First-principles data

Within DFT (r2SCAN), an O atom (bonded to 4 In; 3.20 Å from the defect) at interstitial H (charge +1; as a hydroxyl; nearest metals Ga at 2.6 Å, In at 2.7 Å, In at 2.8 Å, In at 2.8 Å and Ga at 3.1 Å) in amorphous indium gallium oxide with an atomic In:Ga ratio of 2:1 (remark: such values missed their lab check; a learned potential made the glass; the sign means little, as η is near 1) is found to have a C_Q(¹⁷O) of 2.45 MHz and a η_Q of 0.94. An O atom (bonded to 1 In and 2 Ga; 3.97 Å from the defect) at an O vacancy (charge +2; the missing O was bonded to 3 Ga; nearest metals Ga at 2.2 Å, Ga at 2.3 Å, Ga at 2.3 Å, Ga at 3.4 Å and In at 3.4 Å) in amorphous indium gallium oxide with an atomic In:Ga ratio of 1:5 was studied in LAK on r2SCAN geometries (remark: such values missed their lab check; a learned potential made the glass), where its C_Q(¹⁷O) equals 4.84 MHz. An O atom (bonded to 4 In at 2.17 to 2.24 Å) in amorphous indium gallium oxide with an atomic In:Ga ratio of 3:1 (quenched sample no. 5, free of defects) was studied in HSE06 on r2SCAN geometries (remark: such values missed their lab check; a learned potential made the glass), where its C_Q(¹⁷O) equals 2.17 MHz. Within HSE06 on r2SCAN geometries, an O atom (bonded to 2 In and 1 Ga at 1.85 to 2.19 Å) in amorphous In-Ga-Zn oxide (In:Ga:Zn = 3:2:1) (defect-free, quenched sample 3) (remark: such values missed their lab check; a learned potential made the glass) is found to have a C_Q(¹⁷O) of 3.50 MHz. Within LAK on r2SCAN geometries, an O atom (bonded to 1 In, 1 Ga and 1 Zn; 2.55 Å from the defect) at interstitial H (charge -1; as a hydroxyl; nearest metals In at 2.5 Å, Zn at 2.6 Å, In at 2.7 Å, In at 2.7 Å and Zn at 2.8 Å) in a-InGaZnO (In:Ga:Zn = 1:2:1) (remark: such values missed their lab check; a learned potential made the glass; it may ionize in a larger cell; metals trap two of the electrons, and in HSE06 such forms are almost never as stable as charge +1; includes a lasting rearrangement of the glass; the sign means little, as η is near 1) is found to have a C_Q(¹⁷O) of 3.59 MHz. An O atom (bonded to 1 In and 3 Zn at 1.93 to 2.11 Å) in amorphous indium zinc oxide with an atomic In:Zn ratio of 1:5 (quenched sample no. 6, free of defects) was studied in DFT (r2SCAN) (remark: such values missed their lab check; a learned potential made the glass), where its C_Q(¹⁷O) equals 2.28 MHz and its η_Q equals 0.54. Within LAK on r2SCAN geometries, an O atom (bonded to 1 In and 2 Ga; 3.74 Å from the defect) (the higher in coupling of 2 such) at interstitial H (charge +1; as a hydroxyl; nearest metals Ga at 2.4 Å, In at 2.5 Å, In at 2.5 Å, Zn at 2.7 Å and Ga at 2.9 Å) in amorphous In-Ga-Zn oxide (In:Ga:Zn = 1:3:2) (remark: such values missed their lab check; a learned potential made the glass) is found to have a C_Q(¹⁷O) of 5.54 MHz. An O atom (bonded to 2 In and 2 Zn; 3.23 Å from the defect) at an O vacancy with one H 2.9 Å away (charge -1; as H on metal; the missing O was bonded to 2 Ga and 1 Zn; the metals nearest to the vacant site are In at 2.1 Å, In at 2.1 Å, Zn at 2.2 Å, Zn at 3.3 Å and Ga at 3.4 Å) in a-InGaZnO (In:Ga:Zn = 2:1:2) was studied in HSE06 on r2SCAN geometries (remark: such values missed their lab check; a learned potential made the glass; it may ionize in a larger cell; metals trap two of the electrons, and in HSE06 such forms are almost never as stable as charge +1; includes a lasting rearrangement of the glass), where its C_Q(¹⁷O) equals 2.46 MHz. An O atom (bonded to 2 In, 1 Ga and 1 Zn; 2.70 Å from the defect) at an O vacancy (charge +2; the missing O was bonded to 2 Ga and 1 Zn; nearest metals Ga at 1.8 Å, Zn at 1.9 Å, Ga at 2.7 Å, Ga at 2.7 Å and Ga at 3.4 Å) in a-InGaZnO (In:Ga:Zn = 2:1:1) was studied in HSE06 on r2SCAN geometries (remark: such values missed their lab check; a learned potential made the glass), where its C_Q(¹⁷O) equals 3.17 MHz. Within DFT (r2SCAN), an O atom (bonded to 1 In and 2 Zn at 1.86 to 2.07 Å) in amorphous In-Zn oxide (In:Zn = 1:1) (defect-free, quenched sample 7) (remark: such values missed their lab check; a learned potential made the glass) is found to have a C_Q(¹⁷O) of 5.16 MHz and a η_Q of 0.45. An O atom (bonded to 4 Zn; 3.23 Å from the defect) at an O vacancy (charge +2; the missing O was bonded to 2 In and 2 Zn; nearest metals Zn at 2.1 Å, In at 2.2 Å, In at 2.6 Å, Zn at 2.8 Å and Zn at 3.1 Å) in a-InGaZnO (In:Ga:Zn = 5:1:6) was studied in HSE06 on r2SCAN geometries (remark: such values missed their lab check; a learned potential made the glass; the sign means little, as η is near 1), where its C_Q(¹⁷O) equals -3.40 MHz. Within DFT (r2SCAN), an O atom (bonded to 1 In and 2 Ga; 3.42 Å from the defect) at an O vacancy (charge 0; the missing O was bonded to 1 In and 2 Ga; nearest metals Ga at 1.5 Å, In at 1.6 Å, Ga at 2.6 Å, Ga at 3.3 Å and In at 3.4 Å) in amorphous indium gallium oxide with an atomic In:Ga ratio of 1:1 (remark: such values missed their lab check; a learned potential made the glass) is found to have a C_Q(¹⁷O) of 2.83 MHz and a η_Q of 0.70. Within LAK on r2SCAN geometries, an O atom (bonded to 1 In, 2 Ga and 1 Zn; 3.99 Å from the defect) at an O vacancy (charge 0; the missing O was bonded to 3 In and 1 Ga; nearest metals Ga at 1.6 Å, In at 1.8 Å, In at 2.6 Å, In at 2.7 Å and Ga at 3.2 Å) in a-InGaZnO (In:Ga:Zn = 1:4:1) (remark: such values missed their lab check; a learned potential made the glass) is found to have a C_Q(¹⁷O) of 2.40 MHz. Within DFT (r2SCAN), an O atom (bonded to 2 Ga and 1 Zn; 3.73 Å from the defect) at interstitial H (charge -1; as H on metal; nearest metals Zn at 1.7 Å, Zn at 1.8 Å, Zn at 1.9 Å, Ga at 3.5 Å and In at 3.5 Å) in a-InGaZnO (In:Ga:Zn = 2:1:3) (remark: such values missed their lab check; a learned potential made the glass; usually not the lowest form at this charge; includes a lasting rearrangement of the glass) is found to have a C_Q(¹⁷O) of 4.08 MHz and a η_Q of 0.39. An O atom (bonded to 2 Ga and 2 Zn; 3.91 Å from the defect) at an O vacancy with one H 3.1 Å away (charge -1; as H on metal; the missing O was bonded to 2 Ga and 1 Zn; the metals nearest to the vacant site are In at 1.8 Å, Zn at 2.1 Å, Ga at 2.7 Å, In at 3.0 Å and Ga at 3.1 Å) in a-InGaZnO (In:Ga:Zn = 1:1:2) was studied in HSE06 on r2SCAN geometries (remark: such values missed their lab check; a learned potential made the glass; it may ionize in a larger cell; metals trap two of the electrons, and in HSE06 such forms are almost never as stable as charge +1), where its C_Q(¹⁷O) equals -1.63 MHz. An O atom (bonded to 2 In and 1 Ga at 1.84 to 2.21 Å) in a-InGaZnO (In:Ga:Zn = 2:3:1) (quenched sample no. 6, free of defects) was studied in HSE06 on r2SCAN geometries (remark: such values missed their lab check; a learned potential made the glass), where its C_Q(¹⁷O) equals 5.82 MHz. Within DFT (r2SCAN), an O atom (bonded to 2 In and 1 Zn; 3.59 Å from the defect) at an O vacancy with one H 2.6 Å away (charge -1; as H on metal; the missing O was bonded to 2 In and 2 Zn; the metals nearest to the vacant site are In at 1.6 Å, In at 2.0 Å, Zn at 2.2 Å, Zn at 2.3 Å and Ga at 3.4 Å) in low-density a-InGaZnO4 model with ρ = 5.24 g·cm⁻³ (remark: such values missed their lab check; a learned potential made the glass; metals trap two of the electrons, and in HSE06 such forms are almost never as stable as charge +1) is found to have a C_Q(¹⁷O) of 4.73 MHz and a η_Q of 0.56. An O atom (bonded to 1 Ga and 3 Zn; 3.07 Å from the defect) at an O vacancy (charge +2; the missing O was bonded to 1 Ga and 2 Zn; nearest metals Zn at 2.1 Å, Zn at 2.1 Å, Ga at 2.5 Å, Zn at 2.9 Å and Zn at 3.3 Å) in amorphous Ga-Zn oxide (Ga:Zn = 1:2) was studied in DFT (r2SCAN) (remark: such values missed their lab check; a learned potential made the glass; includes a lasting rearrangement of the glass), where its C_Q(¹⁷O) equals -2.78 MHz and its η_Q equals 0.61. Within LAK on r2SCAN geometries, an O atom (bonded to 4 Ga; 3.53 Å from the defect) at an O vacancy holding one H (charge +1; as H on metal; the missing O was bonded to 3 Ga; nearest metals Ga at 1.9 Å, Ga at 2.1 Å, Ga at 2.1 Å, Ga at 3.0 Å and Ga at 3.2 Å) in Ga2O3 (amorphous) (remark: such values missed their lab check; a learned potential made the glass; the sign means little, as η is near 1) is found to have a C_Q(¹⁷O) of -2.13 MHz. Within DFT (r2SCAN), an O atom (bonded to 2 In and 1 Ga; 3.12 Å from the defect) at interstitial H (charge -1; as a hydroxyl; nearest metals Ga at 2.3 Å, Ga at 2.5 Å, Ga at 2.5 Å, Ga at 2.6 Å and In at 3.0 Å) in amorphous indium gallium oxide with an atomic In:Ga ratio of 1:2 (remark: such values missed their lab check; a learned potential made the glass; metals trap two of the electrons, and in HSE06 such forms are almost never as stable as charge +1; includes a lasting rearrangement of the glass) is found to have a C_Q(¹⁷O) of 3.98 MHz and a η_Q of 0.54. Within LAK on r2SCAN geometries, an O atom (bonded to 2 Ga and 2 Zn; to 1 Ga and 3 Zn without the defect; 3.33 Å from the defect) at interstitial H (charge +1; as a hydroxyl; nearest metals Zn at 2.5 Å, Ga at 2.5 Å, Ga at 2.5 Å, Ga at 2.6 Å and Zn at 2.8 Å) in amorphous Ga-Zn oxide (Ga:Zn = 1:1) (remark: such values missed their lab check; a learned potential made the glass; includes a lasting rearrangement of the glass) is found to have a C_Q(¹⁷O) of 2.78 MHz. An O atom (bonded to 1 In and 2 Zn; 1.89 Å from the defect) at an O vacancy holding two H (charge +2; as one H on metal and a hydroxyl; the missing O was bonded to 2 In, 1 Ga and 1 Zn; nearest metals In at 2.2 Å, Zn at 2.2 Å, In at 2.3 Å, Ga at 2.3 Å and In at 3.4 Å) in a-InGaZnO (In:Ga:Zn = 5:1:3) was studied in HSE06 on r2SCAN geometries (remark: such values missed their lab check; a learned potential made the glass), where its C_Q(¹⁷O) equals 4.62 MHz. Within DFT (r2SCAN), an O atom (bonded to 3 Ga at 1.88 to 1.89 Å) (the higher in coupling of 2 such) in amorphous gallium zinc oxide with an atomic Ga:Zn ratio of 5:1 (quenched sample no. 6, free of defects) (remark: such values missed their lab check; a learned potential made the glass) is found to have a C_Q(¹⁷O) of 5.83 MHz and a η_Q of 0.44. An O atom (bonded to 3 In and 1 Zn; 3.21 Å from the defect) at interstitial H (charge -1; as H on metal; nearest metals Zn at 1.6 Å, Zn at 2.2 Å, Zn at 2.7 Å, In at 2.8 Å and Zn at 3.0 Å) in amorphous indium zinc oxide with an atomic In:Zn ratio of 2:1 was studied in LAK on r2SCAN geometries (remark: such values missed their lab check; a learned potential made the glass; usually not the lowest form at this charge; includes a lasting rearrangement of the glass), where its C_Q(¹⁷O) equals -1.44 MHz. An O atom (bonded to 3 Ga and 1 Zn; to 2 Ga and 1 Zn without the defect; 3.80 Å from the defect) at an O vacancy holding two H (charge 0; as two H on metals; the missing O was bonded to 2 Ga and 1 Zn; nearest metals Ga at 2.0 Å, Zn at 2.0 Å, Ga at 2.3 Å, Ga at 3.2 Å and Ga at 3.2 Å) in amorphous Ga-Zn oxide (Ga:Zn = 2:1) was studied in DFT (r2SCAN) (remark: such values missed their lab check; a learned potential made the glass), where its C_Q(¹⁷O) equals 2.10 MHz and its η_Q equals 0.68. Within LAK on r2SCAN geometries, an O atom (bonded to 4 In; 3.45 Å from the defect) at an O vacancy (charge +2; the missing O was bonded to 3 In; nearest metals In at 1.9 Å, In at 2.0 Å, In at 2.2 Å, In at 3.7 Å and In at 3.9 Å) in amorphous indium zinc oxide with an atomic In:Zn ratio of 5:1 (remark: such values missed their lab check; a learned potential made the glass) is found to have a C_Q(¹⁷O) of 2.52 MHz. An O atom (bonded to 3 In and 1 Zn; to 2 In and 1 Zn without the defect; 3.81 Å from the defect) at an O vacancy holding one H (charge +1; as H on metal; the missing O was bonded to 4 In; nearest metals In at 2.0 Å, In at 2.5 Å, In at 2.6 Å, In at 3.4 Å and In at 4.2 Å) in a-InGaZnO (In:Ga:Zn = 10:1:1) was studied in DFT (r2SCAN) (remark: such values missed their lab check; a learned potential made the glass), where its C_Q(¹⁷O) equals 2.69 MHz and its η_Q equals 0.20. An O atom (bonded to 1 In and 3 Zn; 3.98 Å from the defect) at interstitial H (charge +1; as a hydroxyl; nearest metals Zn at 2.3 Å, Zn at 2.4 Å, Zn at 2.5 Å, In at 2.6 Å and Zn at 2.7 Å) in amorphous In-Zn oxide (In:Zn = 1:2) was studied in LAK on r2SCAN geometries (remark: such values missed their lab check; a learned potential made the glass; includes a lasting rearrangement of the glass), where its C_Q(¹⁷O) equals -1.51 MHz. Within HSE06 on r2SCAN geometries, an O atom (bonded to 4 Zn; 2.53 Å from the defect) at an O vacancy with one H 4.2 Å away (charge -1; as H on metal; the missing O was bonded to 4 Zn; the metals nearest to the vacant site are Zn at 1.5 Å, Zn at 1.7 Å, In at 2.1 Å, Zn at 2.7 Å and Zn at 3.3 Å) in a-InGaZnO (In:Ga:Zn = 1:1:4) (remark: such values missed their lab check; a learned potential made the glass; it may ionize in a larger cell; metals trap two of the electrons, and in HSE06 such forms are almost never as stable as charge +1) is found to have a C_Q(¹⁷O) of -1.28 MHz. An O atom (bonded to 1 In and 2 Ga; 3.40 Å from the defect) at an O vacancy with one H 3.7 Å away (charge -1; as H on metal; the missing O was bonded to 1 Ga and 3 Zn; the metals nearest to the vacant site are Ga at 1.3 Å, Ga at 1.7 Å, Zn at 2.3 Å, Zn at 3.3 Å and Zn at 3.4 Å) in amorphous In-Ga-Zn oxide (In:Ga:Zn = 1:3:6) was studied in DFT (r2SCAN) (remark: such values missed their lab check; a learned potential made the glass; metals trap two of the electrons, and in HSE06 such forms are almost never as stable as charge +1), where its C_Q(¹⁷O) equals 5.13 MHz and its η_Q equals 0.52. An O atom (bonded to 2 In and 2 Zn; 3.23 Å from the defect) at an O vacancy holding one H (charge -1; as H on metal; the missing O was bonded to 1 In and 3 Zn; nearest metals Zn at 1.9 Å, Zn at 2.1 Å, Zn at 2.1 Å, In at 2.2 Å and Zn at 3.1 Å) in amorphous indium zinc oxide with an atomic In:Zn ratio of 1:3 was studied in DFT (r2SCAN) (remark: such values missed their lab check; a learned potential made the glass; it may ionize in a larger cell; metals trap two of the electrons, and in HSE06 such forms are almost never as stable as charge +1), where its C_Q(¹⁷O) equals -1.76 MHz and its η_Q equals 0.16.